{"formula": "ordered In0.5Ga1.5O3", "sg": "#146", "case": "neutral indium-on-gallium antisite (site 2 of 3), 40-atom supercell, referenced to the pure elements", "xc": "PET-OMat-S (machine-learned potential)", "energy of formation [eV]": 0.83}
{"formula": "Al2 In1 N4 Sc1", "sg": "#156", "case": "neutral indium-on-scandium antisite, 32-atom supercell, referenced to the pure elements", "xc": "DFT (r2SCAN)", "energy of formation [eV]": 3.73}
{"formula": "Na2Cu4S3", "sg": "C2/m", "case": "neutral Cu-on-Na antisite (13-fold site), 36-atom cell, from the pure elements", "xc": "DFT (PBEsol)", "remark": "doubtful: it relaxed to a cell whose proportions differ from the given one's by over 8%", "energy of formation [eV]": 2.21}
{"formula": "nickel cobalt sulfide", "sg": "#141", "case": "neutral sulfur-on-cobalt antisite, 28-atom supercell, referenced to the pure elements", "xc": "MACE-MPA-0 (machine-learned potential)", "energy of formation [eV]": 2.44}